Simulation summary

crystal; system; theory; remark; ⁹¹Zr quadrupole coupling constant CQ [MHz]; asymmetry of the EFG tensor
m-zirconia; tantalum-oxygen pair (Ta_Zr–Oᵢ), charge 0, spin 1/2, about C1 symmetry, nucleus: Zr with 7 O at 2.06 to 2.30 Å, 3.12 Å from the atom with the most spin; DFT-HSE06; "this charge is never the stable one; the sign means little, as η is near 1"; 22.6; 0.91